First-principles data

Within DFT (r2SCAN), KC₂O₂N₅ [P2₁/c] (window: 50 200) is found to have a frequency of the most intense IR-active phonon from 50 to 200 cm⁻¹ of 147 cm⁻¹, a maximum IR mode intensity (50–200 cm⁻¹) of 66 km/mol per formula unit, a total IR intensity per unit volume between 50 and 200 cm⁻¹ of 1.37 km/mol per Å³, a fraction of the full-spectrum IR intensity in the strongest line between 50 and 200 cm⁻¹ of 2 % and an ω_max(Γ) without LO-TO splitting of 1642 cm⁻¹.

Within r2SCAN+rVV10, Y₃Pd₂ [R3̄] is found to have a plasma frequency ω_p along a of 1.78 eV, a b-axis plasma energy ħω_p of 1.78 eV, a c-axis plasma frequency of 2.11 eV and an ω_p (maximum over directions) of 2.11 eV.

RuAsTe [P2₁/c] was studied in strained cells' levels (r2SCAN, without spin-orbit coupling), where its deformation potential Ξ of the conduction band equals 3.6 eV.

Within MPB, on r2SCAN+rVV10 with the gap of HSE06, Cd5Al2Te8 [I-4m2] is found to have a short-wavelength limit of anomalous group-velocity dispersion in a waveguide of 849 nm.

Within G₀W₀@r2SCAN, Ca₄Se₃ [R3̄m] is found to have a band narrowing at E_F from r2SCAN to G0W0 of -24 %, a G0W0 occupied bandwidth (r2SCAN starting point) of 2.21 eV and a quasiparticle renormalization factor Z at E_F from G₀W₀ on top of r²SCAN of 0.618.

Within r2SCAN+U+rVV10, the (001) surface of Ba₂TiOF₆ [C2/m] is found to have a γ_surf of 0.46 J/m^2.

La₃TiO [Pm3̄m] was studied in r2SCAN+rVV10, where its density equals 6.19 g cm⁻³, its decomposition energy (negative if stable) equals 132 meV/atom, its energy of cohesion equals 5.21 eV atom⁻¹ and its DOS at the Fermi level equals 0.71 per eV per atom.

Zr4NiP [I422] was studied in DFT (r2SCAN), where its density equals 6.82 g cm⁻³, its energy of cohesion equals 5.88 eV atom⁻¹ and its DOS at the Fermi level equals 1.03 per eV per atom.

ZnIn₂SnP₄ [I4̄] was studied in r2SCAN+rVV10, where its calculated bandgap equals 1.10 eV.

Within r2SCAN, from the optical spectrum, Ca₄Au₅Ge₃ [Cm] is found to have a plasma frequency ω_p of the free electrons of 2.71 eV.

InAlSeS₂ [P6₁] was studied in hybrid DFT (HSE06), where its calculated bandgap equals 2.96 eV.

Li₂PbGeO₄ [I4̄2m] was studied in DFT (r2SCAN), where its bulk modulus B_0 equals 91 GPa.

K₂PdBi₂ [Cmcm] was studied in r2SCAN+rVV10, where its ΔE_f equals -0.46 eV atom⁻¹.

ordered Mg₀.₄Zn₀.₆Te [C2] was studied in DFT (r2SCAN), where its ΔE_f equals -0.75 eV atom⁻¹.

Within r2SCAN+U, FePtO₄ [Cmmm] is found to have a net magnetic moment μ of 0.00 μB per atom.

Within r2SCAN+U, the (110) surface of MgNiO2 [P4/mmm] is found to have a γ_surf of 1.12 J/m^2.